| Crystal | System | Theory | Remark | Result |
|---|---|---|---|---|
| the reaction CHC(CF3)O* + O* → CC(CF3)O* + OH* on Ir(100) | - | harmonic transition-state theory on optB88-vdW//rev-vdW-DF2 | the same calculation in rev-vdW-DF2 missed its lab check on barriers | log10 of the forward rate constant in s⁻¹ (200 °C, per site at unit coverages) 6.0; log10 of the forward rate constant in s⁻¹ (300 °C, per site at unit coverages) 7.2; log10 of the forward rate constant in s⁻¹ (400 °C, per site at unit coverages) 8.0; log10 of the backward rate constant in s⁻¹ (300 °C, per site at unit coverages) 9.1 |
| the reaction Pt(CH3)2(CO)2* → Pt(CH3)2(CO)* + CO* on Si-terminated PtSi(011) (axes b < a < c) precovered with 15.8 Si per nm² | 1.58 nm² cell | harmonic transition-state theory on r2SCAN+rVV10//rev-vdW-DF2 | the same calculation in rev-vdW-DF2 missed its lab check on clean surfaces' barriers; the surface itself rearranges; the search may have missed a lower arrangement of the layer; may be too fast, as any rise to the separated fragments isn't counted | log10 of the forward rate constant in s⁻¹ (200 °C) 8.7; log10 of the forward rate constant in s⁻¹ (300 °C) 9.6; log10 of the forward rate constant in s⁻¹ (400 °C) 10.3; log10 of the reaction probability per collision from the gas (300 °C) 0.0 |
| the reaction HfCp2Cl2* → Hf(cyclo[CCHCHCHCH])CpCl2* + H* on Hf/N-terminated HfN(100) | - | harmonic transition-state theory on rev-vdW-DF2 | this method missed its lab check on barriers; the barrier may be too low, as DFT didn't follow the whole path | log10 of the forward rate constant in s⁻¹ (200 °C) 9.7; log10 of the forward rate constant in s⁻¹ (300 °C) 10.1; log10 of the forward rate constant in s⁻¹ (400 °C) 10.4; log10 of the backward rate constant in s⁻¹ (300 °C, per site at unit coverages) -5.4; log10 of the reaction probability per collision from the gas (300 °C) 0.0 |
| step CHCHCHC* → CHCHC* + CH* on the θ phase of CuAl₂, (101) facet, Al/Cu-terminated | - | harmonic transition-state theory on r2SCAN+rVV10//rev-vdW-DF2 | the same calculation in rev-vdW-DF2 missed its lab check on barriers | log10 of the forward rate constant in s⁻¹ (200 °C) -3.9; log10 of the forward rate constant in s⁻¹ (300 °C) -1.0; log10 of the forward rate constant in s⁻¹ (400 °C) 1.1; log10 of the backward rate constant in s⁻¹ (300 °C, per site at unit coverages) 0.8 |
| reaction WOF4* + Si* → WOF3* + SiF* on Si-terminated tetragonal WSi2(112) precovered with 12.9 O per nm² | 1.24 nm² cell | harmonic transition-state theory on optB88-vdW//rev-vdW-DF2 | the same calculation in rev-vdW-DF2 missed its lab check on clean surfaces' barriers; the surface itself rearranges; it may split as it lands; the layer rearranges into a higher form than its reference, and a lower one may exist; the barrier may be too high, as the path starts above the reactants' lowest state; may include a further rebuilding of the surface | log10 of the forward rate constant in s⁻¹ (200 °C, per site at unit coverages) -18.9; log10 of the forward rate constant in s⁻¹ (300 °C, per site at unit coverages) -13.3; log10 of the forward rate constant in s⁻¹ (400 °C, per site at unit coverages) -9.4 |
| decomposition of SiHCl₃* to SiCl₃* + H* over silicon-terminated Mo₃Si(110) with preadsorbed bromine (7.4 atoms/nm²) | 1.35 nm² cell | harmonic transition-state theory on optB88-vdW//rev-vdW-DF2 | the same calculation in rev-vdW-DF2 missed its lab check on clean surfaces' barriers; the layer rearranges into a higher form than its reference, and a lower one may exist; DFT didn't follow the whole path; may be too fast, as any rise to the separated fragments isn't counted | log10 of the forward rate constant in s⁻¹ (200 °C) -3.5; log10 of the forward rate constant in s⁻¹ (300 °C) -0.9; log10 of the forward rate constant in s⁻¹ (400 °C) 1.0; log10 of the reaction probability per collision from the gas (300 °C, if the layer doesn't block it) -13.4 |
| the reaction BH3* → BH2* + H* on Mo(110) precovered with 10.7 O per nm² | 1.12 nm² cell | harmonic transition-state theory on r2SCAN+rVV10//rev-vdW-DF2 | the same calculation in rev-vdW-DF2 missed its lab check on clean surfaces' barriers; the layer rearranges into a higher form than its reference, and a lower one may exist; the layer has a lower arrangement that the search missed | log10 of the forward rate constant in s⁻¹ (200 °C) 11.9; log10 of the forward rate constant in s⁻¹ (300 °C) 12.1; log10 of the forward rate constant in s⁻¹ (400 °C) 12.3 |
| decomposition of surface-bound SiF₂N(CH₃)₂ to surface-bound SiFN(CH₃)₂ and F on Si-terminated ZrSi₂(021) (c < a < b) | - | harmonic transition-state theory on r2SCAN+rVV10//rev-vdW-DF2 | the same calculation in rev-vdW-DF2 missed its lab check on barriers | log10 of the forward rate constant in s⁻¹ (200 °C) -1.5; log10 of the forward rate constant in s⁻¹ (300 °C) 0.9; log10 of the forward rate constant in s⁻¹ (400 °C) 2.6; log10 of the backward rate constant in s⁻¹ (300 °C, per site at unit coverages) 1.8 |